DFT results

aqueous species Ga(C3H4N2)2(OH)(H2O)3²⁺, octahedral, singlet, ligand bound by 2 ring N, protonated at ring N ×2; ligand, in any protonation state: pyrazole / B3LYP-D4/C-PCM with no outer waters / shortest bond length from Ga to the ligand's ring N 2.022 Å / longest bond length from Ga to the ligand's ring N 2.036 Å / Ga–OH bond length 1.873 Å / d_min(Ga–OH2) 2.079 Å / length of the longest gallium–water bond 2.094 Å